Q: What does r²SCAN on HSE06 geometries give for the V(Al)–H(i) complex in θ-aluminum oxide (q = -1, S = 1/2, 4-fold coordinated Al site with a mean O–Al distance of 1.77 Å, approximate Cs symmetry)?
A: The net spin on all the Al atoms is -0.01 electrons, the net spin on all the H atoms is 0.00 electrons and the net spin on all the O atoms is 1.01 electrons.

Q: What does DD-PBE0 on HSE06 geometries give for the C(N)–S(N) complex in wurtzite aluminum nitride (+1 charge state, S = 1/2, symmetry close to Cs)?
A: The net spin on all the Al atoms is 0.14 electrons, the net spin on all the C atoms is 0.64 electrons, the net spin on all the N atoms is 0.15 electrons and the net spin on all the S atoms is 0.07 electrons.